B2 IrAl, +1% uniaxial deformation along [110] by HSE06 hybrid DFT -> calculated VBM–CBM gap 0.00 eV